* KScSe2 (R-3m), (11-20) surface, 9.9 Å film: LDA calculated minimum direct energy gap 1.234 eV
* CdHgO2 (R-3m), (11-20) surface, 3.5 Å film: r²SCAN IP 5.99 eV
* WHfC (P31m, #157): PBEsol C<sub>33</sub> 461.7 GPa, C<sub>44</sub> 145.6 GPa, Hill-averaged Poisson ratio 0.273
* GeSiC (P1), Pb substituting for Ge (site 3 of 4), 1 in 8: HISS density of electronic states g(E) within roughly 0.4 eV on either side of the Fermi level 0.057 states/eV per atom
* PtCa<sub>2</sub>As<sub>2</sub>, (001) thin film, approximately 10 Å thick, indexed in the ordered unit cell, with P on the outermost As sites: SG4 density of electronic states g(E) within roughly 0.2 eV on either side of the Fermi level 0.575 states/eV per atom
* Ru₄IrRhCo₈ (Pm, no. 6): MVS (remark: doubtful: the run may have ended in a false, metastable or unconverged electronic or spin state) net spin moment 1.19 μB per atom
* ordered AlAs<sub>0.375</sub>Sb<sub>0.625</sub> (Pm, #6), substitutional Bi impurity at the Sb site (BiSb) (site 2 of 4), sublattice concentration 1/20: MS2 (remark: doubtful: it includes the strain energy of another functional's geometry) substitution energy E<sub>sub</sub> 0.65 eV
* Pd<sub>6</sub>MnCr (P4/mmm, #123): AM05 density of electronic states g(E) within roughly 0.4 eV on either side of the Fermi level 1.241 states/eV per atom, electron spin polarization in an energy window around E<sub>F</sub> 34.88 %, maximum local spin moment 3.884 μB
* PbCo<sub>4</sub>Mn<sub>2</sub>Sb (P4/mmm, #123): PBEsol net spin moment 1.38 μB per atom
* Pd3PtP2Te6 (P-3m1): HSE06 calculated energy gap 0.00 eV
* ordered Ta<sub>0.5</sub>Nb<sub>0.5</sub>S<sub>2</sub> (I4<sub>1</sub>md, #109): PBEsol+DMFT calculated energy gap 0.00 eV
* NiZn13 (C2/m): r²SCAN cell volume per atom 13.8 Å3/atom
* IrRu<sub>5</sub>Nb<sub>4</sub> (P-1, #2): LDA calculated energy gap 0.00 eV
* Rb2Ba3Cu2Sb2S10 (P-1): HSE06 cell length a 7.413 Å, unit-cell edge length b 8.863 Å, unit cell dimension c 9.328 Å
* CaTaNO₂ (#140), (100) facet, film 10.9 angstroms in thickness: HSE06 average nearest-neighbor distance 2.030 Å, separation of the film's two opposite outermost atomic planes 9.989 Å, shortest interatomic distance d<sub>min</sub> 1.839 Å
* Nb3CrAl2C2 (P3m1), neutral Al-on-Nb antisite (site 3 of 3), 32-atom cell: PBEsol density of electronic states g(E) within roughly 0.4 eV on either side of the Fermi level 0.468 states/eV per atom